With r²SCAN+rVV10, we obtain for C₉H₁₈N₄O₂ [P1̄] a 2p orbital population per N atom (occupied states) of 3.8 and an occupied N 2p band center relative to the valence band maximum of -4.84 eV.

Calculations on Li₂CeNpSe₄ [P2/m] with r2SCAN yield a size of the spin moment per cerium atom with spin-orbit interaction included of 1.02 Bohr magnetons, a size of the spin moment per neptunium atom with spin-orbit interaction included of 3.59 Bohr magnetons and a net spin moment μS from a spin-orbit calculation of 4.87 μB per formula unit.

Calculations on BaIn2Al2 [P4/nmm] with r2SCAN yield a 450 nm reflectance of 65 %, a 550 nm reflectance of 61 %, a 633 nm reflectance of 59 % and a 650 nm reflectance of 59 %.

Calculations on CaY₂Zn₉ [R3̄m] with r2SCAN yield a resistivity × MFP, worst axis of 15.3 ×10⁻¹⁶ Ω m².

Calculations on Sc₃Au₂In₂ [Cmmm] with r2SCAN yield an indium electric field gradient (Vzz) of -8.62 ×10²¹ V/m², an asymmetry parameter of the electric field gradient at In of 0.72, an In quadrupolar coupling constant CQ (absolute value) of 161 MHz and an In NQR frequency ν_NQR (highest line) of 25.7 MHz.

Calculations on Fe₃Co₄ [I4/mmm] with r2SCAN yield a shear modulus of 122 GPa, a Young's modulus of 306 GPa, a negative ratio of transverse to axial strain of 0.25, a ρ of 8.45 g/cm³, a bulk modulus −V(∂P/∂V) of 203 GPa and a universal anisotropy index A^U of 0.42.

With r²SCAN+rVV10, we obtain for BaCuBr3 [P21/c] a ΔE(VB1–VB2) of 0.00 eV.

Calculations on CdRuO4 [P2/c] with r²SCAN shifted to the HSE06 gap yield a refractive index at 589 nm in a direction 6° from the b axis of 2.68, a refractive index at 589 nm in a direction 4° from the a axis of 2.81 and a refractive index at 589 nm approximately along c* of 4.33.

Calculations on Li2SnGeSe4 [Cm] with r²SCAN+rVV10 yield a germanium electric field gradient (Vzz) of 2.47 ×10²¹ V/m², an asymmetry parameter of the electric field gradient at Ge of 0.67, a Ge quadrupolar coupling constant CQ (absolute value) of 11.7 MHz and a Ge NQR frequency ν_NQR (highest line) of 1.88 MHz.

With r2SCAN, we obtain for TmCu4Al8 [I4/mmm] a copper electric field gradient (Vzz) of -2.12 ×10²¹ V/m², an asymmetry parameter of the electric field gradient at Cu of 0.56, a Cu quadrupolar coupling constant CQ (absolute value) of 11.3 MHz and a Cu NQR frequency ν_NQR (highest line) of 5.92 MHz.

With r2SCAN, we obtain for Zr₂Ir₅Si₃ [Cmc2₁] a 4d orbital population per Zr atom (occupied states) of 3.1, an occupied Zr 4d band center relative to the Fermi level of -3.37 eV, a 5d orbital population per Ir atom (occupied states) of 8.0, an occupied Ir 5d band center relative to the Fermi level of -3.81 eV, a 3p orbital population per Si atom (occupied states) of 2.8 and an occupied Si 3p band center relative to the Fermi level of -5.12 eV.

With r2SCAN, we obtain for WCrIr₂ [Pmm2] a magnetic moment of 0.0 μ_B/atom.